compound  symmetry  method  V/N [A^3/atom]
TiCuGeSi  P4/nmm  hybrid DFT (HSE06)  14
Ba₂ZrFeO₆  Fm-3m  DFT (r2SCAN)  13